Ni7Cu2 [P-62m] by r2SCAN meta-GGA -> formation energy from the elements 0.10 eV per atom
YInAlN3 [#4], neutral aluminum vacancy, 36-atom supercell by GW (G0W0 from HSE06) (remark: doubtful) -> calculated widest band gap in the vicinity of the Fermi level 1.895 eV, calculated E_LUMO − E_HOMO 1.895 eV
Cu2ZrTe3 [C2/m], (001) surface, 21.4 Å film by r2SCAN meta-GGA (remark: doubtful: the gap is so narrow that the bands may be crossed or inverted) -> calculated Eg (direct) 0.017 eV
(001)-oriented ZrTaC2 surface [#129], 9.1 Å thick by HISS -> E_vac − EF 3.09 eV
NiO [R-3m], Hf substituting for Ni, 1 in 14 by DFT (PBEsol) (remark: doubtful: the moment doesn't fit the electron count, so bands are partly filled on this k-mesh) -> total magnetization of the cell 1.587 Bohr magnetons, maximum spin magnetic moment on a single atom 1.284 Bohr magnetons
Cs6Na2Pb7Sb [#8], middle one of the dopant pairs by r2SCAN meta-GGA (remark: doubtful) -> binding energy Eb of the defect pair (negative for attraction) -0.072 eV
(100)-oriented Rb4IrO4 surface [#87], 4.1 Å thick by DFT (PBEsol) (remark: not the ground state) -> surface energy 0.40 J/m^2
Cs2LiCrBr6 [#164] by DFT (PBEsol) (remark: doubtful) -> CBM effective mass 1.61 m_e
Ba3Sr3SnPb2Ge3 [#5] by HSE06 hybrid DFT (remark: doubtful: it includes the strain energy of another functional's geometry) -> mixing energy relative to BaSrSnGe and BaSrPbGe in the Amm2 structure 0.240 meV/atom
Mg3Ir2RhIn3 [#189], neutral indium on the iridium site, 27-atom supercell by r²SCAN+SOC -> mean density of states in a window of roughly ±0.4 eV centred on EF 0.435 states/eV per atom
In2TeS [#8] by r²SCAN+D3(BJ) -> compression modulus 26 GPa
(100)-oriented BaCdAsF surface [#129], 13.1 Å thick by HSE06 hybrid DFT -> ionisation energy 3.94 eV
Hf6MoAl [#139] by r²SCAN+rVV10+SOC -> mean density of states in a window of roughly ±0.2 eV centred on EF 0.771 states/eV per atom
HfZr3Nb, (010) film, about 14 Å thick (on the ordered crystal's own axes), with Ti for the outermost Zr by HSE06 hybrid DFT -> mean density of states in a window of roughly ±0.2 eV centred on EF 0.995 states/eV per atom
ZnC2O4 [P21/c], Hg substituting for Zn, 1 in 6 by mBEEF -> calculated widest band gap in the vicinity of the Fermi level 3.440 eV, calculated E_LUMO − E_HOMO 3.440 eV
Hg2Zn3Se4Te [Imm2], (010) surface, 6.3 Å film by HSE06 hybrid DFT -> ionisation energy 5.28 eV
Zr2Ti2CrN5 [I4/mmm] by HSE06 hybrid DFT -> mean density of states in a window of roughly ±0.4 eV centred on EF 0.294 states/eV per atom, spin polarisation near the Fermi level 7.37 %, maximum spin magnetic moment on a single atom 2.939 Bohr magnetons
chalcopyrite ZnGeAs2 [I-42d], Pb substituting for Ge, 1 in 10 by r2SCAN meta-GGA -> substitution energy E_sub 0.60 eV
Hf2Ta3Ge4 [#14], antimony on the germanium site (next to 1 Ge, 4 Hf and 4 Ta), 1 out of 16 by HSE06 hybrid DFT -> substitution energy E_sub 1.45 eV
(100)-oriented Sr2Pd2Ag surface [#127], 7.4 Å thick by r²SCAN+SOC (remark: doubtful: it includes the strain energy of another functional's geometry) -> surface energy 0.75 J/m^2
(11-20)-oriented ScTlGeBr6 surface [#149], 7.0 Å thick by r2SCAN meta-GGA -> EA 3.70 eV
Sc4InGeC2 [#187], neutral scandium on the germanium site, 32-atom supercell by HSE06 hybrid DFT -> mean density of states in a window of roughly ±0.4 eV centred on EF 0.350 states/eV per atom
orthorhombic BaPbO3, neutral interstitial xenon atom, 30-atom supercell by B1WC -> calculated E_LUMO − E_HOMO 0.616 eV
Cu6Zn [#148], mercury on the zinc site, 1 out of 4 by r²SCAN+SOC (remark: doubtful: it includes the strain energy of another functional's geometry) -> substitution energy E_sub 0.82 eV
HfWMo2Si8 [Cmmm], neutral Mo vacancy, 24-atom cell, from the pure elements by SevenNet-0 (machine-learned potential) -> ΔEf 2.92 eV
La3RuSn [P21/m], (010) surface, 10.9 Å film by HSE06 hybrid DFT -> E_vac − EF 2.06 eV
Na2SVO4F3 [P-1], neutral V-on-S antisite, 44-atom cell by DFT (PBEsol) -> total magnetization of the cell 7 Bohr magnetons, maximum spin magnetic moment on a single atom 1.517 Bohr magnetons
(001)-oriented FeIr2 surface [#12], 12.1 Å thick by HSE12s (remark: not the ground state; doubtful) -> E_vac − EF 5.03 eV
Mo2SSeTe2, sheet by HSE06 hybrid DFT -> a-axis length 3.357 Å, lattice parameter b 5.778 Å, separation of the outermost nuclei along the surface normal 3.779 Å
(110)-oriented CaRhN surface [#123], 5.0 Å thick by DFT (PBEsol) -> mean density of states in a window of roughly ±0.2 eV centred on EF 0.383 states/eV per atom
Mn2Fe5Co [R3m] by r2SCAN meta-GGA (remark: without LO-TO splitting) -> highest-frequency Γ mode without LO–TO splitting 299 cm⁻¹
Sr2Mg5In3 [#115], neutral magnesium vacancy (site 4 of 4), 30-atom supercell by HSE12s -> mean density of states in a window of roughly ±0.4 eV centred on EF 0.439 states/eV per atom